Computed values

harmonic transition-state theory on RPBE//rev-vdW-DF2 predicts that the decomposition of chemisorbed or physisorbed CH3C(C)C(C)CH2 to surface-bound CH2C(C)C(C)CH2 and H on Al/Ru-terminated RuAl(110) has a log10 of the forward rate constant in s⁻¹ (200 °C) of 5.0, a log10 of the forward rate constant in s⁻¹ (300 °C) of 6.3, a log10 of the forward rate constant in s⁻¹ (400 °C) of 7.2 and a log10 of the backward rate constant in s⁻¹ (300 °C, per site at unit coverages) of 5.9. harmonic transition-state theory on r2SCAN+rVV10//rev-vdW-DF2 gives the elementary step MoF5* → MoF4* + F* on the Si termination of Mo3Si(110) at 14.8 nm⁻² H precoverage (1.35 nm² surface supercell) (remark: the same calculation in rev-vdW-DF2 missed its lab check on clean surfaces' barriers; the layer rearranges into a higher form than its reference, and a lower one may exist; it may split as it lands; may be too fast, as any rise to the separated fragments isn't counted; further bonds break past the saddle) a log10 of the forward rate constant in s⁻¹ (200 °C) of 8.6, a log10 of the forward rate constant in s⁻¹ (300 °C) of 9.4 and a log10 of the forward rate constant in s⁻¹ (400 °C) of 10.0. harmonic transition-state theory on RPBE//rev-vdW-DF2 gives the reaction MoH2(EtCp)2* → MoH(EtCp)2* + H* on Mo(110) precovered with 9.1 O per nm² (1.75 nm² cell) (remark: an adsorbate's ring lies on the surface, and has nearly left its metal; may be too fast, as any rise to the separated fragments isn't counted) a log10 of the forward rate constant in s⁻¹ (200 °C) of 9.5, a log10 of the forward rate constant in s⁻¹ (300 °C) of 10.1 and a log10 of the forward rate constant in s⁻¹ (400 °C) of 10.5. harmonic transition-state theory on optB88-vdW//rev-vdW-DF2 predicts that cyclo[CCHCH(O)CHCH]_ads → cyclo[CCHCHCHCH]_ads + O_ads at the platinum (111) surface (remark: the same calculation in rev-vdW-DF2 missed its lab check on barriers) has a log10 of the forward rate constant in s⁻¹ (200 °C) of 4.5, a log10 of the forward rate constant in s⁻¹ (300 °C) of 6.1, a log10 of the forward rate constant in s⁻¹ (400 °C) of 7.3 and a log10 of the backward rate constant in s⁻¹ (300 °C, per site at unit coverages) of 4.9. harmonic transition-state theory on optB88-vdW//rev-vdW-DF2 predicts that the surface reaction Ru(acac)3(ads) → Ru(acac)2(ads) + acac(ads) on Ru(0001) at an initial Si coverage of 12.6 nm⁻² (1.59 nm² cell, acac: acetylacetonate) (remark: the same calculation in rev-vdW-DF2 missed its lab check on clean surfaces' barriers; the surface itself rearranges; an adsorbed state may be short-lived; the layer has a lower arrangement that the search missed; the search may have missed a lower arrangement of the layer; the path may rise further; only an estimate, as no saddle converged; may be too fast, as any rise to the separated fragments isn't counted) has a log10 of the forward rate constant in s⁻¹ (200 °C) of 6.5, a log10 of the forward rate constant in s⁻¹ (300 °C) of 7.4 and a log10 of the forward rate constant in s⁻¹ (400 °C) of 8.1. harmonic transition-state theory on rev-vdW-DF2 predicts that the reaction Ir(cyclo[CCHCHCHCH])(CO)2* → Ir(CO)2* + cyclo[CCHCHCHCH]* on Si-terminated IrSi(011) (axes b < a < c) (remark: this method missed its lab check on barriers; an adsorbate's ring lies on the surface, and has nearly left its metal) has a log10 of the forward rate constant in s⁻¹ (200 °C) of 5.3, a log10 of the forward rate constant in s⁻¹ (300 °C) of 6.8 and a log10 of the forward rate constant in s⁻¹ (400 °C) of 7.9. harmonic transition-state theory on r2SCAN+rVV10//rev-vdW-DF2 predicts that SiI2(CH3)2* → SiI2CH3* + CH3* on Cu(111) (remark: the same calculation in rev-vdW-DF2 missed its lab check on barriers; the path may rise further; only an estimate, as no saddle converged; further bonds break past the saddle) has a log10 of the forward rate constant in s⁻¹ (200 °C) of 4.0, a log10 of the forward rate constant in s⁻¹ (300 °C) of 5.7, a log10 of the forward rate constant in s⁻¹ (400 °C) of 7.0 and a log10 of the reaction probability per collision from the gas (300 °C) of -2.8. harmonic transition-state theory on RPBE//rev-vdW-DF2 gives the reaction RhCl3* → RhCl2* + Cl* on Al/Rh-terminated RhAl(110) precovered with 3.0 CH3CH(CH2)CH3 per nm² (1.01 nm² cell) (remark: the layer rearranges into a higher form than its reference, and a lower one may exist; an adsorbed state may be short-lived; it may split as it lands; may be too fast, as any rise to the separated fragments isn't counted) a log10 of the forward rate constant in s⁻¹ (200 °C) of 10.0, a log10 of the forward rate constant in s⁻¹ (300 °C) of 10.5 and a log10 of the forward rate constant in s⁻¹ (400 °C) of 10.9. harmonic transition-state theory on rev-vdW-DF2 gives CF3C(O)O(a) → CF2C(O)O(a) + F(a) on the Ir(100) facet (remark: this method missed its lab check on barriers) a log10 of the forward rate constant in s⁻¹ (200 °C) of -0.4, a log10 of the forward rate constant in s⁻¹ (300 °C) of 2.0, a log10 of the forward rate constant in s⁻¹ (400 °C) of 3.6 and a log10 of the backward rate constant in s⁻¹ (300 °C, per site at unit coverages) of 2.0. harmonic transition-state theory on rev-vdW-DF2 predicts that the reaction Cu(P(CH3)3)(Cp)* → Cu(cyclo[CCHCHCHCH])(P(CH3)3)* + H* on Al-terminated θ-CuAl2(001) precovered with 3.3 (Cp) per nm² (1.83 nm² cell) (remark: this method missed its lab check on clean surfaces' barriers; the surface itself rearranges; the layer rearranges into a higher form than its reference, and a lower one may exist; the search may have missed a lower arrangement of the layer; may be too fast, as any rise to the separated fragments isn't counted) has a log10 of the forward rate constant in s⁻¹ (200 °C) of 2.4, a log10 of the forward rate constant in s⁻¹ (300 °C) of 3.9 and a log10 of the forward rate constant in s⁻¹ (400 °C) of 5.0. harmonic transition-state theory on optB88-vdW//rev-vdW-DF2 gives the CHCHCHCHCH + O → CHCHCCHCH + OH reaction with all species adsorbed on Rh(100) (remark: the same calculation in rev-vdW-DF2 missed its lab check on barriers) a log10 of the forward rate constant in s⁻¹ (200 °C, per site at unit coverages) of 0.3, a log10 of the forward rate constant in s⁻¹ (300 °C, per site at unit coverages) of 2.6, a log10 of the forward rate constant in s⁻¹ (400 °C, per site at unit coverages) of 4.3 and a log10 of the backward rate constant in s⁻¹ (300 °C, per site at unit coverages) of -1.2. harmonic transition-state theory on r2SCAN+rVV10//rev-vdW-DF2 gives the reaction CH2NH2* → CH2NH* + H* on Al-terminated Ni2Al3(10-11) (remark: the same calculation in rev-vdW-DF2 missed its lab check on barriers) a log10 of the forward rate constant in s⁻¹ (200 °C) of 2.6, a log10 of the forward rate constant in s⁻¹ (300 °C) of 4.5, a log10 of the forward rate constant in s⁻¹ (400 °C) of 5.8 and a log10 of the backward rate constant in s⁻¹ (300 °C, per site at unit coverages) of 0.4. harmonic transition-state theory on r2SCAN+rVV10//rev-vdW-DF2 predicts that the reaction AlH3(N(CH3)3)* → AlH3* + N(CH3)3* on Al/Ir-terminated IrAl(110) precovered with 2.9 PF3 per nm² (1.02 nm² surface supercell) (remark: the same calculation in rev-vdW-DF2 missed its lab check on clean surfaces' barriers; a bond is so stretched that an adsorbate may be little more than its pieces; it may split as it lands; only an estimate, as no saddle converged; may be too fast, as any rise to the separated fragments isn't counted) has a log10 of the forward rate constant in s⁻¹ (200 °C) of 3.1, a log10 of the forward rate constant in s⁻¹ (300 °C) of 4.8 and a log10 of the forward rate constant in s⁻¹ (400 °C) of 6.0. harmonic transition-state theory on RPBE//rev-vdW-DF2 predicts that Si2H6(a) → SiH3SiH2(a) + H(a) on Si-terminated t-MoSi2(112) predosed to a coverage of 4.8 Cl atoms/nm² (1.24 nm² surface supercell) (remark: the surface itself rearranges; the layer rearranges into a higher form than its reference, and a lower one may exist; only an estimate, as no saddle converged; the reactant is unbound in this method, so this means little) has a log10 of the forward rate constant in s⁻¹ (200 °C) of 2.1, a log10 of the forward rate constant in s⁻¹ (300 °C) of 3.8 and a log10 of the forward rate constant in s⁻¹ (400 °C) of 4.9. harmonic transition-state theory on r2SCAN+rVV10//rev-vdW-DF2 predicts that the reaction CH3N(CH3)CH2C(CH2)O* → CH3N(CH3)CHC(CH2)O* + H* on Ni/Si-terminated NiSi(010) (axes b < a < c) (remark: the same calculation in rev-vdW-DF2 missed its lab check on barriers) has a log10 of the forward rate constant in s⁻¹ (200 °C) of 7.7, a log10 of the forward rate constant in s⁻¹ (300 °C) of 9.0, a log10 of the forward rate constant in s⁻¹ (400 °C) of 9.9 and a log10 of the backward rate constant in s⁻¹ (300 °C, per site at unit coverages) of 1.3. harmonic transition-state theory on rev-vdW-DF2 predicts that the reaction CH3CCHCCH3* → CH3CCHCCH2* + H* on Al-terminated NiAl(100) (remark: this method missed its lab check on barriers) has a log10 of the forward rate constant in s⁻¹ (200 °C) of 1.5, a log10 of the forward rate constant in s⁻¹ (300 °C) of 3.4, a log10 of the forward rate constant in s⁻¹ (400 °C) of 4.8 and a log10 of the backward rate constant in s⁻¹ (300 °C, per site at unit coverages) of 4.0. harmonic transition-state theory on rev-vdW-DF2 gives the reaction ScCp2Cl* → ScCp2* + Cl* on Al/Sc-terminated Al3Sc(111) precovered with 10.3 H per nm² (2.03 nm² surface supercell) (remark: this method missed its lab check on clean surfaces' barriers; may be too fast, as any rise to the separated fragments isn't counted) a log10 of the forward rate constant in s⁻¹ (200 °C) of 6.5, a log10 of the forward rate constant in s⁻¹ (300 °C) of 7.5 and a log10 of the forward rate constant in s⁻¹ (400 °C) of 8.3. harmonic transition-state theory on optB88-vdW//rev-vdW-DF2 gives the reaction Hf(CH3O)(MeCp)2(CH3)* + H* → Hf(MeCp)2(CH3)* + CH3OH* on Hf/N-terminated HfN(100) (remark: the same calculation in rev-vdW-DF2 missed its lab check on barriers; the barrier may be far too high, as the path may not begin at the reactant's lowest pose) a log10 of the forward rate constant in s⁻¹ (200 °C, per site at unit coverages) of -19.0, a log10 of the forward rate constant in s⁻¹ (300 °C, per site at unit coverages) of -13.6, a log10 of the forward rate constant in s⁻¹ (400 °C, per site at unit coverages) of -9.7 and a log10 of the backward rate constant in s⁻¹ (300 °C, per site at unit coverages) of 4.3. harmonic transition-state theory on optB88-vdW//rev-vdW-DF2 gives iodine transfer from adsorbed SiI2N(C(CH3)(NCH3))(CH3) to the Co/Si-terminated CoSi2(110) surface leaving adsorbed SiIN(C(CH3)(NCH3))(CH3) (remark: the same calculation in rev-vdW-DF2 missed its lab check on barriers) a log10 of the forward rate constant in s⁻¹ (200 °C) of 9.4, a log10 of the forward rate constant in s⁻¹ (300 °C) of 10.0, a log10 of the forward rate constant in s⁻¹ (400 °C) of 10.3 and a log10 of the backward rate constant in s⁻¹ (300 °C, per site at unit coverages) of 9.0. harmonic transition-state theory on r2SCAN+rVV10//rev-vdW-DF2 predicts that the reaction Cu(CH3C(O)CHC(CH2)O)(acac)* → Cu(acac)* + CH3C(O)CHC(CH2)O* on Al/Cu-terminated η2-CuAl(001) (axes b < c < a) (acac: acetylacetonate) (remark: the same calculation in rev-vdW-DF2 missed its lab check on barriers) has a log10 of the forward rate constant in s⁻¹ (200 °C) of -1.7, a log10 of the forward rate constant in s⁻¹ (300 °C) of 1.0, a log10 of the forward rate constant in s⁻¹ (400 °C) of 2.8 and a log10 of the backward rate constant in s⁻¹ (300 °C, per site at unit coverages) of -3.2. harmonic transition-state theory on r2SCAN+rVV10//rev-vdW-DF2 predicts that the reaction Ta(CH3)3Cl2* → Ta(CH3)2Cl2* + CH3* on Si-terminated TaSi2(10-12) precovered with 6.5 CH3 per nm² (1.53 nm² cell) (remark: the same calculation in rev-vdW-DF2 missed its lab check on clean surfaces' barriers; the surface itself rearranges; the layer rearranges into a higher form than its reference, and a lower one may exist; may be too fast, as any rise to the separated fragments isn't counted) has a log10 of the forward rate constant in s⁻¹ (200 °C) of -6.4, a log10 of the forward rate constant in s⁻¹ (300 °C) of -3.9, a log10 of the forward rate constant in s⁻¹ (400 °C) of -2.1 and a log10 of the reaction probability per collision from the gas (300 °C, if the layer doesn't block it) of -16.4. harmonic transition-state theory on RPBE//rev-vdW-DF2 gives the step Al(CH3)3* + ZrI4* → Al(CH3)3I* + ZrI3* on ZrAl3(110) (D0_23 structure, Al-terminated) (remark: close to its periodic image, so may depend on the cell's size; the path's real top is probably higher; only an estimate, as no saddle converged) a log10 of the forward rate constant in s⁻¹ (200 °C, per site at unit coverages) of -10.1, a log10 of the forward rate constant in s⁻¹ (300 °C, per site at unit coverages) of -6.3 and a log10 of the forward rate constant in s⁻¹ (400 °C, per site at unit coverages) of -3.7. harmonic transition-state theory on rev-vdW-DF2 predicts that the reaction RuO4* → RuO3* + O* on Ru/Si-terminated CsCl-type RuSi(110) with 16.5 Ru per nm² preadsorbed (0.97 nm² surface supercell) (remark: this method missed its lab check on clean surfaces' barriers; the surface itself rearranges; it may split as it lands; the program warned about an electronic state; may be too fast, as any rise to the separated fragments isn't counted) has a log10 of the forward rate constant in s⁻¹ (200 °C) of 10.8, a log10 of the forward rate constant in s⁻¹ (300 °C) of 11.2 and a log10 of the forward rate constant in s⁻¹ (400 °C) of 11.4. harmonic transition-state theory on RPBE//rev-vdW-DF2 predicts that the reaction Ti(CH3)2Cp2* → Ti(CH3)2(Cp)* + (Cp)* on Si-terminated C49-TiSi2(021) (axes a < c < b) (remark: the path may rise further; the barrier may be far too high, as the path may not begin at the reactant's lowest pose; only an estimate, as no saddle converged) has a log10 of the forward rate constant in s⁻¹ (200 °C) of -2.1, a log10 of the forward rate constant in s⁻¹ (300 °C) of 0.7, a log10 of the forward rate constant in s⁻¹ (400 °C) of 2.7, a log10 of the backward rate constant in s⁻¹ (300 °C, per site at unit coverages) of 3.8 and a log10 of the reaction probability per collision from the gas (300 °C) of -18.1.